DFT results

We ran r2SCAN+rVV10 on the reaction Ge-H* + SiH3Me → Ge-SiH2Me* + H2 (SiH3Me = methylsilane) on Si0.5Ge0.5(100)-(2×1), with one H on each dimer atom (1.22 nm² cell) (remark: one random arrangement of the alloy) and found that its Si–Ge bond length of the newly formed bond in the product is 2.38 angstrom.